* lead hafnium sulfide (PbHfS₃) [R3c], -2.4% biaxial strain in the (0001) plane, other dimensions held: HSE06 hybrid DFT calculated minimum direct band gap 1.939 eV, harmonic mean of the directional hole effective masses 0.595 m_e, mean biaxial stress (tension positive) -5.393 GPa
* RuIn₃ intermetallic [P4₂/mnm], +1% uniaxial strain along [100], other dimensions held: HSE06 hybrid DFT calculated minimum direct band gap 1.121 eV, energy difference ΔE with respect to the unstrained lattice 0.873 meV atom⁻¹, σ (uniaxial, tension positive) 1.690 GPa
* tetragonal potassium metaniobate, +5.4% shear strain between [110] and [001]: r2SCAN meta-GGA calculated minimum direct band gap 3.385 eV
* SrNiTeO₆ [P312]: evGW0@r²SCAN calculated minimum direct band gap 3.558 eV
* Rb3NaAu2Sb2 [Pm], on the lattice of K3NaAu2Sb2: v2-sregTM calculated minimum direct band gap 1.058 eV
* CO₂ (carbon dioxide) [Pbcn], at 1.5 GPa: r²SCAN+D3(BJ) calculated minimum direct band gap 7.306 eV
* PtN₂O₂ [R-3m]: HSE06 hybrid DFT calculated minimum direct band gap 3.924 eV
* Si₃Ge₅ [R3m], -1.5% biaxial strain in the (0001) plane: evGW0@r²SCAN calculated minimum direct band gap 1.671 eV
* HfSn₂S₂Se₄ [Cm]: vdW-DF-cx calculated minimum direct band gap 0.891 eV
* lead mercury zinc telluride (Pb₂HgZn₂Te₅) [R3m]: HSE06 hybrid DFT calculated minimum direct band gap 1.335 eV
* bismuth molybdenum nitride (BiMoN₃) [Ama2], +1% uniaxial strain along [100]: HSE06 hybrid DFT calculated minimum direct band gap 1.909 eV, energy difference ΔE with respect to the unstrained lattice 0.944 meV atom⁻¹, σ (uniaxial, tension positive) 2.008 GPa
* K2CuAgHf2Te6 [Amm2]: HSE06 hybrid DFT calculated minimum direct band gap 0.395 eV, median energy of optical transitions 3.591 eV